Computed values

monoclinic Ba6 Ni2 O5 S3 in C2 / DFT-PBEsol / mean nearest-neighbour (NN) separation for oxygen: 1.824 Å / mean nearest-neighbour (NN) separation for sulfur: 2.743 Å